Simulation summary

With r2SCAN, we obtain for a regular Si-Si bond plus added chlorine in the near-interface region of SiO₂-covered Si(001) (model 2) (1.9 Å into the Si from interface 1) (remark: one site in one model; the passivant doesn't stay bonded at the defect; the defect moves or rebonds away from this site; includes a wider rearrangement of the stack; the same calculation in HSE06 missed its lab check) a transition level above valence band of Si (+1/-1) of 0.26 eV.

With HSE06, we obtain for Si DB with Si_2O backbonding near the interface of Hf₀.₅Zr₀.₅O₂/SiO₂/Si(001) (0.6 Å into the Si from interface 1, the upper (001) face of Si against SiO2) (remark: one site in one model; this method failed its lab check) a transition level above valence band of Si (+1/0) of 0.41 eV, a transition level below conduction band of Si (+1/0) of 0.72 eV, a transition level above valence band of amorphous SiO2 (+1/0) of 4.38 eV, a transition level below conduction band of amorphous SiO2 (+1/0) of 3.10 eV, a transition level above valence band of amorphous Hf0.5Zr0.5O2 (+1/0) of 3.52 eV and a transition level below conduction band of amorphous Hf0.5Zr0.5O2 (+1/0) of 1.79 eV.

Calculations on an O vacancy near the interfaces of HfO₂ over SiO₂ on Si(001) (3.5 Å into the amorphous HfO2 from interface 2, the first interface of SiO2 with HfO2, at a site bonded to 3 Hf) with HISS (remark: one site in one model; one charge is only metastable; the glass itself may hold the carrier; the defect moves or rebonds away from this site; a lower structure may be missing; the same calculation in HSE06 missed its lab check) yield a transition level above valence band of Si (+2/0) of 1.91 eV.

Calculations on near-interfacial oxygen vacancy in the HfO₂/Si(001) system (1.0 Å into the amorphous HfO2 from interface 2, the lower (001) face of Si against HfO2, at a site bonded to 1 Hf + 1 Si) with TASK (remark: one site in one model; one charge is only metastable; a lower structure may be missing; the same calculation in HSE06 missed its lab check) yield a transition level above valence band of Si (+2/+1) of -0.36 eV.

With TASK, we obtain for an N vacancy near the interface of Si4O5N2 on Si(001) (0.6 Å into the Si from interface 1, at a site bonded to 3 Si) (remark: one site in one model; one charge is only metastable; the carrier is trapped on other atoms nearby; the same calculation in HSE06 missed its lab check) a transition level above valence band of Si (+1/0) of -0.17 eV.

Calculations on a twofold-coordinated N with a dangling bond (bonded to two Si) near the Si₂N₂O/Si(001) interface (3.2 Å into the amorphous Si2N2O from interface 2) with HISS (remark: one site in one model; the same calculation in HSE06 missed its lab check) yield a transition level above valence band of Si (0/-1) of 0.16 eV.

With TASK, we obtain for near-interfacial nitrogen vacancy in the Si₃N₄/Si(001) system (0.2 Å into the amorphous Si3N4 from interface 2, at a site bonded to 3 Si) (remark: one site in one model; one charge is only metastable; a nearby site is lower; a lower state of another sort isn't counted; the same calculation in HSE06 missed its lab check) a transition level above valence band of Si (+3/+1) of -0.38 eV and a transition level above valence band of Si (+2/+1) of -0.55 eV.

With HSE06, we obtain for near-interfacial oxygen vacancy in the Al₂O₃/Si(001) system (5.4 Å into the amorphous Al2O3 from interface 1, the upper (001) face of Si against Al2O3, at a site bonded to 4 Al) (remark: one site in one model; a metastable level; this method missed its lab check) a transition level above valence band of Si (+1/0) of 1.06 eV, a transition level below conduction band of Si (+1/0) of 0.07 eV, a transition level above valence band of amorphous Al2O3 (+1/0) of 3.68 eV and a transition level below conduction band of amorphous Al2O3 (+1/0) of 1.76 eV.